Computed values

DFT-LDA predicts that InAlPAs (space group Pmm2) has a calculated smallest direct gap of 0.911 eV.

HSE gives a two-dimensional (2D) nanosheet of HfSnSe₂S₂ a calculated smallest direct gap of 1.084 eV.